According to DFT-LDA, TiNb$_3$B$_4$ (space group Pmm2, No. 25) has a density of states within about 0.4 eV of the Fermi level of 0.301 states/eV per atom.
According to DFT (PBEsol), Ni$_3$CuO (space group Pm$\bar{3}$m, No. 221) has a density of states within about 0.4 eV of the Fermi level of 1.077 states/eV per atom.
According to DFT (r2SCAN), a P substitutional on C (site 1 of 6) in Ge$_7$Si$_3$C$_6$ (space group Cm, No. 8) (8.33% P-doped) has a density of states within about 0.4 eV of the Fermi level of 0.134 states/eV per atom.
According to AM05, a neutral Mg vacancy (site 3 of 3) in Mg$_7$Zn (space group P3m1, No. 156) (72-atom supercell) has a density of states within about 0.4 eV of the Fermi level of 0.368 states/eV per atom.
At the DFT (PBEsol) level, a Mg substitutional on Bi (site 1 of 2) in rhombohedral barium bismuthate (1/6 substitution) shows a density of states within about 0.4 eV of the Fermi level of 0.085 states/eV per atom.
According to DFT (r2SCAN), Sn$_2$CdHgS$_4$ (space group P2/m, No. 10) has a density of states within about 0.4 eV of the Fermi level of 0.185 states/eV per atom.
At the DFT (r2SCAN) level, an Au substitutional on Rh (site 1 of 3) in Sr$_2$Rh$_4$CuSb$_3$ (space group C222, No. 21) (1/12 substitution) (remark: doubtful: it relaxed to a cell whose proportions differ from the given one's by over 8%) shows a density of states within about 0.4 eV of the Fermi level of 0.617 states/eV per atom.
According to DFT (PBEsol), a Si substitutional on Ge (9-fold site) in BaPd$_6$Ge$_4$ (space group P$\bar{6}$m2, No. 187) (1/12 substitution) has a density of states within about 0.4 eV of the Fermi level of 0.440 states/eV per atom.
According to DFT (r2SCAN), a neutral P-on-Ga antisite (next to 1 N) in Ga$_2$Al$_2$N$_3$P (space group R3m, No. 160) (32-atom supercell) (remark: doubtful) has a density of states within about 0.4 eV of the Fermi level of 0.040 states/eV per atom.
According to DFT (r2SCAN), La$_3$SeS$_2$ (space group P$\bar{3}$m1, No. 164) has a density of states within about 0.4 eV of the Fermi level of 0.559 states/eV per atom.
According to hybrid DFT (HSE06), a Pb substitutional on Mg in MgZrRh (space group P4/nmm, No. 129) (1/18 substitution) has a density of states within about 0.4 eV of the Fermi level of 0.432 states/eV per atom.
According to DFT (r2SCAN), Fe$_5$O$_8$ (space group C2/m, No. 12) has a density of states within about 0.4 eV of the Fermi level of 0.261 states/eV per atom, a spin polarisation near the Fermi level of -77.45 % and a largest spin moment on one atom of 4.045 μB.
At the HSE12 level, an Au substitutional on Pd (site 2 of 4) in Pd$_9$Cu$_2$Bi (space group P4/mmm, No. 123) (1/18 substitution) shows a density of states within about 0.4 eV of the Fermi level of 0.404 states/eV per atom.
At the v2-sregTM level, VSn$_2$TaSe$_8$ (space group P2/m, No. 10) shows a density of states within about 0.4 eV of the Fermi level of 0.432 states/eV per atom, a spin polarisation near the Fermi level of 37.64 % and a largest spin moment on one atom of 1.302 μB.
At the OFR2 level, a Ta substitutional on W (next to 4 Ti and 10 W) in Ti$_2$W$_7$ (space group P$\bar{3}$m1, No. 164) (1/28 substitution) shows a density of states within about 0.4 eV of the Fermi level of 0.750 states/eV per atom.
According to DFT (r2SCAN), a neutral La vacancy (next to 10 Pt and 8 Zn) in La$_2$Pt$_5$Zn$_5$ (space group Pmmm, No. 47) (24-atom supercell) has a density of states within about 0.4 eV of the Fermi level of 0.397 states/eV per atom.
According to hybrid DFT (HSE06), monoclinic Sr₆AuN (space group C2/m) has a density of states within about 0.4 eV of the Fermi level of 0.619 states/eV per atom.
According to r2SCAN+rVV10+SOC, a neutral Mg-on-Sn antisite in MgAu2Sn (space group P4/mmm) (32-atom cell) has a density of states within about 0.4 eV of the Fermi level of 0.310 states/eV per atom.
According to HSE03, BaPd$_3$Ga$_4$ (space group P4/mmm, No. 123) has a density of states within about 0.4 eV of the Fermi level of 0.390 states/eV per atom, a shear modulus (Hill average) of 16.17 GPa, a Young's modulus (Hill average) of 45.01 GPa, an elastic constant C11 of 120.6 GPa, an elastic constant C12 of 39.35 GPa and an elastic constant C13 of 52.28 GPa.
According to DFT-LDA, a Pb substitutional on Sn in cobalt distannide (space group I4/mcm, No. 140) (1/16 substitution) has a density of states within about 0.4 eV of the Fermi level of 0.587 states/eV per atom.
According to DFT (PBEsol), an Ag substitutional on Al in Ta$_4$AlC$_3$ MAX phase (25% Ag-doped) has a density of states within about 0.4 eV of the Fermi level of 0.314 states/eV per atom.
According to HISS, Te substituting for Se in V2Se (space group P4/nmm) (1 in 8) has a density of states within about 0.4 eV of the Fermi level of 0.539 states/eV per atom.
At the vdW-DF3-opt1 level, pentatitanium trisilicide (space group I4/mcm, No. 140) shows a density of states within about 0.4 eV of the Fermi level of 1.072 states/eV per atom.
According to HISS, CaIrPtSi$_2$ (space group Cmme, No. 67) has a density of states within about 0.4 eV of the Fermi level of 0.276 states/eV per atom.